amorphous In-Ga-Zn oxide (In:Ga:Zn = 2:1:1), nearest metal to an H on metal at interstitial H (charge -1)
functional: HSE06 on r²SCAN geometries
remark: such values missed their lab check; a learned potential made the glass; some sites include a lasting rearrangement of the glass; most sites probably have a lower form
max abs(C_Q) of ⁷¹Ga for 8 sites with Ga as that atom: 29.5 MHz
1σ width of the distribution of ⁷¹Ga quadrupolar coupling magnitudes C_Q over 8 sites where that atom is gallium: 9.7 MHz

reduced-density amorphous InGaZnO₄ (ρ = 5.24 g cm⁻³), metal atom (of those within 4 Å) whose 1s level changes most at interstitial H (charge +1)
functional: HSE06 on r²SCAN geometries
remark: such values missed their lab check; a learned potential made the glass; some sites aren't minima in HSE06; some sites include a lasting rearrangement of the glass
magnitude of the ⁷¹Ga quadrupole coupling constant C_Q, averaged over 13 sites where the metal is Ga: 16.4 MHz
smallest magnitude of the ⁷¹Ga quadrupole coupling constant C_Q over 13 sites where the metal is Ga: 7.4 MHz
max abs(C_Q) of ⁷¹Ga for 13 sites with Ga as that atom: 29.3 MHz
1σ width of the distribution of ⁷¹Ga quadrupolar coupling magnitudes C_Q over 13 sites where that atom is gallium: 6.1 MHz

amorphous In-Ga-Zn-O (In:Ga:Zn = 1:3:2), metal atom (of those within 4 Å) whose 1s level changes most at an O vacancy (charge +2)
functional: LAK on r²SCAN geometries
remark: such values missed their lab check; a learned potential made the glass; some sites include a lasting rearrangement of the glass
magnitude of the ⁷¹Ga quadrupole coupling constant C_Q, averaged over 14 sites where the metal is Ga: 28.4 MHz
smallest magnitude of the ⁷¹Ga quadrupole coupling constant C_Q over 14 sites where the metal is Ga: 7.4 MHz
max abs(C_Q) of ⁷¹Ga for 14 sites with Ga as that atom: 63.5 MHz
1σ width of the distribution of ⁷¹Ga quadrupolar coupling magnitudes C_Q over 14 sites where that atom is gallium: 15.2 MHz